Computed values

hexagonal close-packed ruthenium, substitutional As atom (As_Ru), 1 in 36 by PET-MAD-S 1.6 (machine-learned potential) => substitution energy E_sub 0.22 eV
FeSi-type RuGe, Mn incorporated on the Ru sublattice (Mn_Ru), 1 in 16 by LDA (remark: doubtful: it includes the strain energy of another functional's geometry) => substitution energy E_sub 0.80 eV
In2SeS in Imm2, sheet, 2 layers by HISS => calculated band-gap energy 2.40 eV
CsLiTiF6 in P312, (11-20) surface, 10.6 Å film by N12-SX => calculated band-gap energy 4.34 eV
ThCr2Si2-type LaCo2Si2 in I4/mmm by PBEsol => DOS within ~0.4 eV of E_F 0.788 states/eV per atom
Fr2VOF5 in I4mm by PBEsol (remark: without LO-TO splitting) => highest-frequency Γ mode without LO–TO splitting 941 1/cm
K2PdH3Cl in Amm2 by PBEsol+DMFT => maximum long-time d-shell magnetic moment in the paramagnetic phase 0.016 Bohr magnetons, largest equal-time local magnetic moment of any d shell 0.695 Bohr magnetons
Mg2Sc3GaO8 in Cm by r2SCAN+D3(BJ)-ATM => calculated largest gap near E_F 4.199 eV, calculated E_LUMO − E_HOMO 4.199 eV
Hf4S2Se5Te in Pm, Br incorporated on the Se sublattice (Br_Se) (site 5 of 5), 1 in 10 by HSE06+D3(BJ) => calculated largest gap near E_F 0.529 eV, calculated E_LUMO − E_HOMO 0.000 eV
6R-TaS2 in R3m, Se substituting for Ta (site 2 of 2), 1 in 8 by rev-vdW-DF2 => substitution energy E_sub 4.59 eV
Mg2SiO4 (magnesium orthosilicate) in Fd-3m, Rh incorporated on the Mg sublattice (Rh_Mg), 1 in 8 by r²SCAN => total spin moment m_s of the cell 1 Bohr magnetons, largest on-site spin moment 0.739 Bohr magnetons
WMoSe2Te2 in Cm, sheet, 2 layers by MS2 => VBM depth below vacuum 5.01 eV